Computed values

[HSE06 on r2SCAN+rVV10 geometries] polar orthorhombic (Pca21) Hf0.5Zr0.5O2 with Gd on 6.25% of the cation sites and compensating vacancies on 1.56% of the O sites, (001) film at 0% biaxial strain, one quasi-random Hf15Zr15Gd2O63 cell, uniform polarization reversal with oxygen crossing the cation planes, through Pbcm (remark: not checked against measurements): activation barrier for ferroelectric switching = 174.5 meV per formula unit
[r2SCAN+rVV10] atomic chlorine on clean a-InGaZnO4, 0.86/nm² coverage (remark: the gap nearly closes, so it's sensitive to the cell and method; one small patch, and a learned potential made the glass): shortest bond from adsorbate Cl to surface Zn = 2.30 angstrom